1. B-substituted wurtzite GaN (20.8% cation-site substitution), stress-free, Ga$_{38}$B$_{10}$N$_{48}$ SQS supercell, one configuration, monodomain: PBEsol (remark: not checked against measurements; functionals disagree widely) piezoelectric constant e33 -0.17 C/m²
2. polar o-ZrO$_2$ with 6.25% of the cations replaced by Al and 1.56% of the O sites left vacant as compensation, (111) film, +2% biaxial strain, Zr$_{30}$Al$_2$O$_{63}$ SQS cell, single domain, axis 1 = long axis, axis 3 ∥ P (fluorite reference): LDA (remark: not checked against measurements; functionals disagree widely) piezoelectric constant e33 -1.42 C/m²
3. wurtzite ZnO with Na on 8.33% of the cation sites and Al on 8.33% of the cation sites, stress-free, one quasi-random Zn40Na4Al4O48 cell, single domain: PBEsol (remark: not checked against measurements) piezoelectric constant e33 1.24 C/m², piezoelectric constant e31 -0.54 C/m², piezoelectric constant e15 -0.45 C/m², piezoelectric constant e31,f of a clamped film -1.20 C/m²
4. polar orthorhombic (Pca2_1) HfO$_2$, W on 12.5% of cation sites, compensating cation vacancies on 6.25% of cation sites, zero stress, single Hf$_{26}$W$_4$O$_{64}$ SQS, single domain, axis 1 ∥ long axis, axis 3 ∥ P (fluorite reference): r2SCAN+rVV10 (remark: not checked against measurements) piezoelectric constant e33 -1.79 C/m², piezoelectric constant e31 -3.12 C/m², piezoelectric constant e32 -2.09 C/m², piezoelectric constant e15 -0.65 C/m², piezoelectric constant e24 0.41 C/m²
5. Sc-substituted wurtzite AlN (41.7% cation-site substitution), (0001)-oriented film at +2% biaxial strain, single Al$_{28}$Sc$_{20}$N$_{48}$ special quasirandom structure, monodomain: PBEsol (remark: not checked against measurements; functionals disagree widely) piezoelectric constant e33 4.49 C/m²
6. wurtzite AlN with Zn on 16.7% of the cation sites and Ti on 16.7% of the cation sites, (0001) film at +1% biaxial strain, one quasi-random Al32Zn8Ti8N48 cell, single domain: r2SCAN+rVV10 (remark: not checked against measurements) piezoelectric constant e33 1.91 C/m², piezoelectric constant e31 -0.48 C/m², piezoelectric constant e15 -0.18 C/m², piezoelectric constant e31,f of a clamped film -1.33 C/m²
7. substoichiometric polar Pca2_1 ZrO$_2$ with uncompensated oxygen vacancies occupying 3.12% of the O sublattice, film orientation: (111), biaxial strain: 0%, cell: Zr$_{32}$O$_{62}$, single domain, long axis: 1, polarization direction (fluorite reference): 3: r2SCAN+rVV10 (remark: not checked against measurements) piezoelectric constant e33 -2.02 C/m², piezoelectric constant e31 -1.48 C/m², piezoelectric constant e32 -1.84 C/m², piezoelectric constant e15 -0.23 C/m², piezoelectric constant e24 0.71 C/m²
8. HfO$_2$:(Sc,F) in the polar Pca2₁ phase, 6.25% cation-site Sc and 3.12% anion-site F, zero stress, single Hf$_{30}$Sc$_2$O$_{62}$F$_2$ SQS, single domain, axis 1 ∥ long axis, axis 3 ∥ P (fluorite reference): r2SCAN (remark: not checked against measurements) piezoelectric constant e33 -1.19 C/m², piezoelectric constant e31 -1.80 C/m², piezoelectric constant e32 -1.43 C/m², piezoelectric constant e15 -0.31 C/m², piezoelectric constant e24 0.56 C/m²
9. Gd-substituted wurtzite AlN (16.7% cation-site substitution), stress-free, Al$_{40}$Gd$_8$N$_{48}$ SQS supercell, one configuration, monodomain: HSE06 (remark: not checked against measurements) piezoelectric constant e33 1.61 C/m², piezoelectric constant e31 -0.69 C/m², piezoelectric constant e15 -0.40 C/m², piezoelectric constant e31,f of a clamped film -1.32 C/m²
10. calcium- and titanium-codoped wurtzite AlN, with 16.7% and 16.7% of cation sites occupied, respectively, (0001)-oriented film at +1% biaxial strain, single Al$_{32}$Ca$_8$Ti$_8$N$_{48}$ special quasirandom structure, monodomain: r2SCAN (remark: not checked against measurements) piezoelectric constant e33 1.59 C/m², piezoelectric constant e31 -0.49 C/m², piezoelectric constant e15 -0.21 C/m², piezoelectric constant e31,f of a clamped film -1.26 C/m²
11. zinc- and silicon-codoped wurtzite AlN, with 8.33% and 8.33% of cation sites occupied, respectively, (0001)-oriented film at +3% biaxial strain, single Al$_{40}$Zn$_4$Si$_4$N$_{48}$ special quasirandom structure, monodomain: r2SCAN (remark: not checked against measurements) piezoelectric constant e33 1.96 C/m², piezoelectric constant e31 -0.36 C/m², piezoelectric constant e15 -0.10 C/m², piezoelectric constant e31,f of a clamped film -1.03 C/m²
12. polar o-HfO$_2$ with 3.12% of the cations replaced by Ba and 1.56% of the O sites left vacant as compensation, (111) film, +1% biaxial strain, Hf$_{31}$BaO$_{63}$ SQS cell, single domain, axis 1 = long axis, axis 3 ∥ P (fluorite reference): r2SCAN (remark: not checked against measurements) piezoelectric constant e33 -1.32 C/m², piezoelectric constant e31 -2.34 C/m², piezoelectric constant e32 -1.70 C/m², piezoelectric constant e15 -0.44 C/m², piezoelectric constant e24 0.48 C/m²
13. La-substituted wurtzite AlN (33.3% cation-site substitution), (0001)-oriented film at -1% biaxial strain, single Al$_{32}$La$_{16}$N$_{48}$ special quasirandom structure, monodomain: LDA (remark: not checked against measurements) piezoelectric constant e33 1.18 C/m², piezoelectric constant e31 -0.92 C/m², piezoelectric constant e15 -0.92 C/m², piezoelectric constant e31,f of a clamped film -1.43 C/m²
14. sodium- and yttrium-codoped wurtzite ZnO, with 8.33% and 8.33% of cation sites occupied, respectively, stress-free, Zn$_{40}$Na$_4$Y$_4$O$_{48}$ SQS supercell, one configuration, monodomain: r2SCAN+rVV10 (remark: not checked against measurements) piezoelectric constant e33 1.60 C/m², piezoelectric constant e31 -0.75 C/m², piezoelectric constant e15 -0.56 C/m², piezoelectric constant e31,f of a clamped film -1.79 C/m²
15. polar o-ZrO$_2$ with 6.25% of the cations replaced by Ga and 1.56% of the O sites left vacant as compensation, (001) film, +2% biaxial strain, Zr$_{30}$Ga$_2$O$_{63}$ SQS cell, single domain, axis 1 = long axis, axis 3 ∥ P (fluorite reference): LDA (remark: not checked against measurements) piezoelectric constant e33 -1.96 C/m², piezoelectric constant e31 -1.68 C/m², piezoelectric constant e32 -1.82 C/m², piezoelectric constant e15 -0.35 C/m², piezoelectric constant e24 0.91 C/m²
16. lithium- and niobium-codoped wurtzite GaN, with 8.33% and 8.33% of cation sites occupied, respectively, stress-free, Ga$_{40}$Li$_4$Nb$_4$N$_{48}$ SQS supercell, one configuration, monodomain: r2SCAN+rVV10 (remark: not checked against measurements) piezoelectric constant e33 0.86 C/m², piezoelectric constant e31 -0.46 C/m², piezoelectric constant e15 -0.23 C/m², piezoelectric constant e31,f of a clamped film -0.73 C/m²
17. wurtzite AlN with 25% In on the cation sublattice, the In atoms occupying only every other basal plane, monodomain state, Al$_{36}$In$_{12}$N$_{48}$ cell at its equilibrium lattice parameters: r2SCAN (remark: not checked against measurements) piezoelectric constant e33 1.14 C/m², piezoelectric constant e31 -0.53 C/m², piezoelectric constant e15 -0.37 C/m², piezoelectric constant e31,f of a clamped film -0.86 C/m²
18. polar o-HfO$_2$ with 9.38% of the cations replaced by Zn and 4.69% of the O sites left vacant as compensation, zero stress, single Hf$_{29}$Zn$_3$O$_{61}$ SQS, single domain, axis 1 ∥ long axis, axis 3 ∥ P (fluorite reference): HSE06 (remark: not checked against measurements) piezoelectric constant e33 -0.79 C/m², piezoelectric constant e31 -0.51 C/m², piezoelectric constant e32 -0.88 C/m², piezoelectric constant e15 0.08 C/m², piezoelectric constant e24 0.73 C/m²
19. B-substituted wurtzite AlN (12.5% cation-site substitution), stress-free, Al$_{42}$B$_6$N$_{48}$ SQS supercell, one configuration, monodomain: r2SCAN (remark: not checked against measurements) piezoelectric constant e33 1.23 C/m², piezoelectric constant e31 -0.46 C/m², piezoelectric constant e15 -0.15 C/m², piezoelectric constant e31,f of a clamped film -0.81 C/m²
20. polar o-Hf$_{0.5}$Zr$_{0.5}$O$_2$ with 12.5% of the cations replaced by Sc and 3.12% of the O sites left vacant as compensation, zero stress, single Hf$_{14}$Zr$_{14}$Sc$_4$O$_{62}$ SQS, single domain, axis 1 ∥ long axis, axis 3 ∥ P (fluorite reference): r2SCAN (remark: not checked against measurements; functionals disagree widely) piezoelectric constant e33 -0.42 C/m²
21. beryllium- and titanium-codoped wurtzite AlN, with 8.33% and 8.33% of cation sites occupied, respectively, stress-free, Al$_{40}$Be$_4$Ti$_4$N$_{48}$ SQS supercell, one configuration, monodomain: PBEsol (remark: not checked against measurements) piezoelectric constant e33 1.87 C/m², piezoelectric constant e31 -0.58 C/m², piezoelectric constant e15 -0.25 C/m², piezoelectric constant e31,f of a clamped film -1.30 C/m²
22. Ca-substituted wurtzite ZnS (16.7% cation-site substitution), stress-free, Zn$_{40}$Ca$_8$S$_{48}$ SQS supercell, one configuration, monodomain: PBEsol (remark: not checked against measurements; functionals disagree widely) piezoelectric constant e33 0.74 C/m²
23. polar o-HfO$_2$ with 3.12% of the cations replaced by Be and 1.56% of the O sites left vacant as compensation, (001) film, +2% biaxial strain, Hf$_{31}$BeO$_{63}$ SQS cell, single domain, axis 1 = long axis, axis 3 ∥ P (fluorite reference): r2SCAN+rVV10 (remark: not checked against measurements) piezoelectric constant e33 -2.32 C/m², piezoelectric constant e31 -2.82 C/m², piezoelectric constant e32 -1.81 C/m², piezoelectric constant e15 -0.49 C/m², piezoelectric constant e24 0.33 C/m²
24. wurtzite Al$_{0.67}$Sc$_{0.33}$N with Zn on 2.08% of the cation sites and O on 2.08% of the anion sites, stress-free, Al$_{31}$Sc$_{16}$ZnN$_{47}$O SQS supercell, one configuration, monodomain: r2SCAN+rVV10 (remark: not checked against measurements) piezoelectric constant e33 2.79 C/m², piezoelectric constant e31 -0.77 C/m², piezoelectric constant e15 -0.26 C/m², piezoelectric constant e31,f of a clamped film -2.67 C/m²
25. polar o-ZrO$_2$ with 9.38% of the cations replaced by Co and 4.69% of the O sites left vacant as compensation, zero stress, single Zr$_{29}$Co$_3$O$_{61}$ SQS, single domain, axis 1 ∥ long axis, axis 3 ∥ P (fluorite reference): PBEsol (remark: not checked against measurements; the gap is narrow, which makes responses unsure) piezoelectric constant e33 -0.74 C/m², piezoelectric constant e31 -0.48 C/m², piezoelectric constant e32 -1.12 C/m², piezoelectric constant e15 -0.05 C/m², piezoelectric constant e24 0.63 C/m²
26. polar orthorhombic (Pca21) Hf0.5Zr0.5O2 with Sc on 3.12% of the cation sites and Ta on 3.12% of the cation sites, stress-free, one quasi-random Hf15Zr15ScTaO64 cell, single domain, axis 1 the long one and 3 along the polarization as counted from fluorite: r2SCAN (remark: not checked against measurements) piezoelectric constant e33 -1.38 C/m², piezoelectric constant e31 -2.01 C/m², piezoelectric constant e32 -1.68 C/m², piezoelectric constant e15 -0.33 C/m², piezoelectric constant e24 0.67 C/m²
27. Y-substituted wurtzite Al$_{0.75}$Sc$_{0.25}$N (4.17% cation-site substitution), stress-free, Al$_{34}$Sc$_{12}$Y$_2$N$_{48}$ SQS supercell, one configuration, monodomain: HSE06 (remark: not checked against measurements) piezoelectric constant e33 2.27 C/m², piezoelectric constant e31 -0.72 C/m², piezoelectric constant e15 -0.29 C/m², piezoelectric constant e31,f of a clamped film -1.95 C/m²
28. magnesium- and molybdenum-codoped wurtzite GaN, with 12.5% and 4.17% of cation sites occupied, respectively, stress-free, Ga$_{40}$Mg$_6$Mo$_2$N$_{48}$ SQS supercell, one configuration, monodomain: LDA (remark: not checked against measurements) piezoelectric constant e33 1.05 C/m², piezoelectric constant e31 -0.46 C/m², piezoelectric constant e15 -0.28 C/m², piezoelectric constant e31,f of a clamped film -0.79 C/m²
29. wurtzite AlN with zirconium substituted on 6.25% of cation sites and a compensating cation-vacancy concentration of 2.08% of cation sites, stress-free, Al$_{44}$Zr$_3$N$_{48}$ SQS supercell, one configuration, monodomain: HSE06 (remark: not checked against measurements) piezoelectric constant e33 2.13 C/m², piezoelectric constant e31 -0.61 C/m², piezoelectric constant e15 -0.28 C/m², piezoelectric constant e31,f of a clamped film -1.38 C/m²
30. Pca2_1 HfO$_2$:Si with 6.25% Si on the cation sublattice and 3.12% uncompensated O vacancies on the O sublattice, zero stress, single Hf$_{30}$Si$_2$O$_{62}$ SQS, single domain, axis 1 ∥ long axis, axis 3 ∥ P (fluorite reference): r2SCAN+rVV10 (remark: not checked against measurements) piezoelectric constant e33 -1.61 C/m², piezoelectric constant e31 -1.27 C/m², piezoelectric constant e32 -0.99 C/m², piezoelectric constant e15 -0.21 C/m², piezoelectric constant e24 0.93 C/m²
31. polar orthorhombic (Pca21) ZrO2 with Sn on 12.5% of the cation sites, stress-free, one quasi-random Zr28Sn4O64 cell, single domain, axis 1 the long one and 3 along the polarization as counted from fluorite: LDA (remark: not checked against measurements) piezoelectric constant e33 -2.24 C/m², piezoelectric constant e31 -2.15 C/m², piezoelectric constant e32 -1.97 C/m², piezoelectric constant e15 -0.28 C/m², piezoelectric constant e24 0.59 C/m²
32. Sc-substituted wurtzite GaN (37.5% cation-site substitution), stress-free, Ga$_{30}$Sc$_{18}$N$_{48}$ SQS supercell, one configuration, monodomain: PBEsol (remark: not checked against measurements) piezoelectric constant e33 1.82 C/m², piezoelectric constant e31 -0.55 C/m², piezoelectric constant e15 -0.25 C/m², piezoelectric constant e31,f of a clamped film -1.63 C/m²